First-principles data

aluminium antimonide (space group F-43m, cubic), pure shear stress on the (111) plane in the [-1-12] direction / DFT-r2SCAN / distance between the Al-Sb neighbours that the load stretches most (at 17.5% shear strain): 2.714 Å / distance between the Al-Sb neighbours that the load stretches most (at 21% shear strain): 2.735 Å / distance between the Al-Sb neighbours that the load stretches most (at 24.5% shear strain): 2.763 Å / distance between the Al-Sb neighbours that the load stretches most (at 28% shear strain): 2.795 Å / distance between the Al-Sb neighbours that the load stretches most (at 31.5% shear strain): 2.832 Å
reaction MoOCl₄* + SiCl₃* → MoOCl₃* + SiCl₄* on Mo/Si-terminated tetragonal MoSi₂(110) / harmonic transition-state theory on RPBE//rev-vdW-DF2 / log10 of the forward rate constant in s⁻¹ (200 °C, per site at unit coverages): 6.8 / log10 of the forward rate constant in s⁻¹ (300 °C, per site at unit coverages): 7.8 / log10 of the forward rate constant in s⁻¹ (400 °C, per site at unit coverages): 8.5 / log10 of the backward rate constant in s⁻¹ (300 °C, per site at unit coverages): 5.9
reaction Zr(CH3O)* → Zr* + CH3O* on Al-terminated D023-ZrAl3(110) / harmonic transition-state theory on RPBE//rev-vdW-DF2 / log10 of the forward rate constant in s⁻¹ (200 °C): -5.3 / log10 of the forward rate constant in s⁻¹ (300 °C): -2.3 / log10 of the forward rate constant in s⁻¹ (400 °C): -0.2 / log10 of the backward rate constant in s⁻¹ (300 °C, per site at unit coverages): 5.3
vacant N site near the boundary between non-crystalline Al₂O₃ and non-crystalline Si₃N₄, distance to interface 2 = 3.1 Å, in a-Si₃N₄, Si coordination number 3 / HISS (remark: one site in one model; not converged with the cell's size; the same calculation in HSE06 missed its lab check) / effective correlation energy U (charge 0): -0.93 eV
amorphous InGaZnO4 (cooled at 3 K/ps), O atom (bonded to 2 Ga and 2 Zn; 3.27 Å from the defect) at an O vacancy with one H 2.1 Å away (charge -1; as H on metal; the missing O was bonded to 2 In, 1 Ga and 1 Zn; the metals nearest to the vacant site are In at 1.3 Å, In at 2.1 Å, Ga at 2.3 Å, Zn at 2.7 Å and Ga at 3.4 Å) / HSE06 on r2SCAN geometries (remark: such values missed their lab check; a learned potential made the glass; metals trap two of the electrons, and in HSE06 such forms are almost never as stable as charge +1) / quadrupole coupling C_Q of ¹⁷O: 2.75 MHz
amorphous gallium-zinc oxide (5:1 Ga:Zn), O atom (bonded to 2 Ga and 1 Zn; 3.82 Å from the defect) at an O vacancy holding two H (charge 0; as two H on metals; the missing O was bonded to 3 Ga; nearest metals Ga at 1.8 Å, Ga at 2.1 Å, Ga at 2.2 Å, Ga at 3.1 Å and Zn at 3.4 Å) / DFT-r2SCAN (remark: such values missed their lab check; a learned potential made the glass) / quadrupole coupling C_Q of ¹⁷O: 5.75 MHz / field-gradient asymmetry η: 0.31
Ge_Si defect 2.6 Å beneath the Si/Ti-terminated (0001) surface of Ti₅Si₃ / rev-vdW-DF2 (remark: this method missed its lab check on pure metals) / substitution energy (Ge taken from solid Ge, Si returned to solid Si): 0.16 eV
the gas-phase abstraction Sc(Me-amd)3 + CH3 → Sc(CH3NC(CH2)NCH3)(Me-amd)2 + CH4, Me-amd: N,N'-dimethylacetamidinate / r2SCAN-D4//ωB97X-D3(BJ) (remark: the same calculation in ωB97M-V missed its lab check on transition metals' reaction enthalpies) / reaction enthalpy at 298 K: -37.4 kJ/mol
one Cl atom on free-standing graphene with a divacancy whose 4 rim atoms are replaced by N and O in turn / transition-state theory on HSE06-D3(BJ) on r2SCAN+rVV10 geometries (remark: not checked against measurements; bonds of the sheet break open; the atom probably desorbs more easily than it passes; rough, by a factor of ten or more; no tunnelling) / log10 of the rate of crossing the barrier through the sheet in s⁻¹ (from where it lands, 25 °C): -36.6 / log10 of the rate of crossing the barrier through the sheet in s⁻¹ (from where it lands, 400 °C): -9.4
Al₂O₃ (amorphous) between the (110) faces of two molybdenum electrodes, Al atom (bonded to 3 O at 1.82 to 1.86 Å and 3 Mo at 2.78 to 3.00 Å; 2.3 Å into the amorphous Al2O3 from the electrode's outer plane) in a stack / PBEsol ΔSCF on r2SCAN geometries (remark: atoms' shifts narrowly missed their lab check; one small model of the interface; the stack has a lower, rebuilt form; the shift's zero is unsure by a few tenths of an eV; the frozen core made Al's shifts 12% off in test molecules) / core-level Al 2p binding-energy shift (relative to the mean line 3 to 5.5 Å from the metal in the amorphous Al2O3): -1.06 eV / initial-state part of the Al 2p shift (relative to the mean line 3 to 5.5 Å from the metal in the amorphous Al2O3): -0.15 eV / final-state (screening) part of the Al 2p shift (relative to the mean line 3 to 5.5 Å from the metal in the amorphous Al2O3): -0.91 eV
OOH(a) → O₂(a) + H(a) on the Pt(111) facet / RPBE//rev-vdW-DF2 (remark: not checked against measurements) / reaction energy (each species adsorbed separately): 0.16 eV
the gas-phase reaction MgCp(OMe) → MgCp + OMe / a collision-limit estimate on PBE0-D3(BJ) (remark: not checked against measurements) / log10 of an upper bound on the high-pressure rate constant in s⁻¹ (200 °C): -22.7 / log10 of an upper bound on the high-pressure rate constant in s⁻¹ (300 °C): -15.6 / log10 of an upper bound on the high-pressure rate constant in s⁻¹ (400 °C): -10.6
a free-standing (0001) film of 7 cation layers cut from wurtzite (P63mc) ZnO, 2×2 cell, with 2 × (OH⁻ added on the positive face and H⁺ added on the negative face), doped with 1 In for Zn and 1 N for O per 36 Å² cell, dopants in the outermost cation layer at the polarization's positive face / one-shot HSE06 on r2SCAN+rVV10 orbitals and geometries (remark: not checked against measurements) / solution energy (taking up bixbyite In2O3 and NH3 and giving off wurtzite ZnO and H2O): 1.170 eV per In
bare (110) surface of RuO₂, ordered monolayer of the carboxylic acid C19H38O2 (R-COOH → RCOO* + H*, R = octadecyl, H* on a surface anion), 3.4 molecules per square nanometre, with 2 in the computational cell / optB88-vdW on rev-vdW-DF2 geometries (remark: this kind of calculation missed its lab check; r2SCAN+rVV10's magnetism here may be an artefact; such changes were mostly too negative; noisy by about 0.05 eV; without spin, though the layer may be magnetic) / change in work function on coating: -0.84 eV
amorphous In-Ga-Zn oxide (In:Ga:Zn = 1:3:2), In atom (neighbours O at 2.03, 2.07, 2.19, 2.22 and 2.27 Å; nearest metal Ga at 3.05 Å; 2.29 Å from the defect) at an O vacancy (charge +2; the missing O was bonded to 2 In, 1 Ga and 1 Zn; nearest metals Zn at 2.2 Å, In at 2.3 Å, In at 2.3 Å, Ga at 2.9 Å and Ga at 3.2 Å) / DFT-r2SCAN (remark: not checked against measurements; a learned potential made the glass; without the cell's charged background, about 0.2 eV higher per unit of positive charge; with the core hole its sign may differ) / initial-state In 1s binding-energy shift (relative to its element's mean in the defect-free film): 0.41 eV / initial-state In 1s binding-energy shift (relative to the same atom without the defect): 0.72 eV
amorphous gallium-zinc oxide (1:5 Ga:Zn), Zn atom (bonded to 4 O; 3.78 Å from the defect) at an O vacancy (charge +2; the missing O was bonded to 1 Ga and 2 Zn; nearest metals Ga at 2.4 Å, Zn at 2.7 Å, Zn at 2.7 Å, Zn at 2.7 Å and Zn at 2.8 Å) / HSE06 on r2SCAN geometries (remark: such values missed their lab check; a learned potential made the glass) / quadrupole coupling C_Q of ⁶⁷Zn: 29.3 MHz